Simulation summary

BaHfS4 (C2/c, No. 15); SevenNet-l3i5 (machine-learned potential); volume 30.9 Å³ per atom
Mn4SiC2As (P-6m2, No. 187); r2SCAN (remark: not the ground state; doubtful); volume 11.0 Å³ per atom